[HSE06 on r2SCAN geometries] amorphous indium zinc oxide with an atomic In:Zn ratio of 1:2, Zn atom (bonded to 4 O at 1.88 to 2.03 Å), defect-free, quenched sample 2 (remark: such values missed their lab check; a learned potential made the glass; the sign means little, as η is near 1): ⁶⁷Zn C_Q = -24.0 MHz
[HSE06 (partly with r2SCAN force constants) + T-matrix and Boltzmann transport] zinc blende aluminum monophosphide, Co-on-Al substitution, charge -1, 3 unpaired electrons, no free-carrier scattering (remark: the same calculation in r2SCAN missed its lab check on dopants that give free carriers; the defect's scattering is probably a little low; leaves out scattering by the defect's spin or reorientation): κ_lat(300 K) at a defect concentration of 1×10¹⁷ cm⁻³ = 105 W m-1 K-1, phonon heat conductivity for 1 × 10¹⁸ defects per cubic centimetre at 300 K = 104 W m-1 K-1, κ_ph (T = 300 K, n_def = 1 × 10¹⁹ cm⁻³) = 96.9 W m-1 K-1, 300 K lattice thermal conductivity at a defect density of 1E20 cm-3 = 64.4 W m-1 K-1, phonon heat conductivity for 1 × 10²¹ defects per cubic centimeter at 300 K = 26.2 W m-1 K-1
[r2SCAN + a Boltzmann size-effect model] B20 RhSi in P213, (001) top surface, current in that plane and perpendicular to [100], single crystal with fully diffuse surfaces (remark: not checked against measurements; its bulk resistivity comes from a calculation that missed its lab check; leaves out conduction by topological surface states): ρ(295 K) of a square wire, w = h = 5 nm = 218 uOhm cm, ρ(295 K) of a square wire, w = h = 10 nm = 148 uOhm cm, ρ(295 K) of a square wire, w = h = 20 nm = 108 uOhm cm
[r2SCAN-D4//PBE0-D3(BJ)] gas-phase reaction [B(OiPr)3]2 → 2 B(OiPr)3 (remark: not checked against measurements; the dimer is a loose pair): 298 K dissociation enthalpy = 27.5 kJ/mol
[r2SCAN+rVV10] bare (0001)-oriented Ru, band of the up-and-down vibration of H bonded to three Ru (mixed with the in-plane vibration of H bonded to three Ru; one mode per cell) at the reacting site before the step Me* + H* → CH4 (earlier: CH4 dissociates at a bond to H), 1.0 nm² cell (remark: not checked against measurements): infrared intensity per cell for polarization perpendicular to the surface = 0.1 km/mol
[scalar-relativistic ωB97M-V] Na + Mn system (two neutral atoms in free space), lowest electronic state found, head-on collision, by centre-of-mass energy (remark: not checked against measurements): minimum interatomic separation R_min in a collision at 1000 eV = 0.4136 Å, minimum interatomic separation R_min in a collision at 3000 eV = 0.2656 Å
[r2SCAN] molybdenum in No. 229, C_i–C_i defect pair, 108-site supercell, 3.67 Å apart, sharing 1 host neighbour, each C beside 6 Mo: V_rel(pair) − ΣV_rel(isolated defects) = -0.2 Å^3, maximum host-atom displacement = 0.40 Å, net Bader charge of carbon, the lower of its 2 different values = -1.50 e, higher of the 2 distinct C Bader charges = -1.49 e, shortest C-Mo interatomic distance, lower of 2 distinct values = 1.95 Å, minimum C–Mo separation (largest of its 2 different values) = 1.96 Å
[HSE06 on r2SCAN geometries] melt-quenched amorphous InGaZnO4 (quench rate 3 K/ps), O atom (bonded to 2 In and 2 Zn; 4.00 Å from the defect) at an O vacancy holding two H (charge +2; as one H on metal and a hydroxyl; the missing O was bonded to 3 Ga; nearest metals Ga at 1.6 Å, Ga at 2.1 Å, Ga at 2.7 Å, Ga at 2.9 Å and In at 3.4 Å) (remark: such values missed their lab check; a learned potential made the glass; includes a lasting rearrangement of the glass): NQCC C_Q for ¹⁷O = -2.14 MHz
[r2SCAN with semicore states] amorphous In-Ga-Zn oxide (In:Ga:Zn = 2:1:1), O atom (bonded to 3 In and 1 Ga at 1.85 to 2.58 Å), defect-free, quenched sample 7 (remark: such values missed their lab check; a learned potential made the glass; the sign means little, as η is near 1): NQCC C_Q for ¹⁷O = 2.14 MHz
[r2SCAN+rVV10] (101)-oriented α-cristobalite SiO2 with a single-silanol surface concentration of 4.9 × 10¹⁴ cm⁻², N atom (in C5H9N2, which has no bond to the surface; bonded to 3 C; one of 2 alike) of reacted 1,3-dimethylimidazol-2-ylidene (turned into C5H9N2 (with H from the slab, with no bond to the surface)), coverage 0.61 per nm² (remark: other products may be lower): smallest bond length d(N–C) = 1.33 Å, max. N-C bond distance = 1.46 Å, z − z(top heavy atom of the adsorbate-free surface) = 1.4 Å
[harmonic transition-state theory on optB88-vdW//rev-vdW-DF2] C2H5(ads) → C2H4(ads) + H(ads) on the Ni(111) surface (remark: the same calculation in rev-vdW-DF2 missed its lab check on barriers): log10 of the forward rate constant in s⁻¹ at 200 °C = 10.4, log10 of the forward rate constant in s⁻¹ at 300 °C = 10.8, log10 of the forward rate constant in s⁻¹ at 400 °C = 11.1, log10(k_rev/s⁻¹) at 300 °C, per site at unit coverages = 7.7
[HSE06] α-aluminum(III) oxide in No. 167, N–N complex (N_O–N_O), charge -1, spin 1/2, about C1 symmetry, nucleus: Al with 5 O at 1.86 to 2.01 Å and 1 N at 1.87 Å, 1.87 Å from the atom with the most spin (remark: the isotropic part lacks core polarization): smallest-magnitude principal component of A(²⁷Al) = -16.5 MHz, aluminum-27 A-tensor principal value ranked second by magnitude = -19.7 MHz, largest-magnitude principal value of the ²⁷Al hyperfine tensor = -20.2 MHz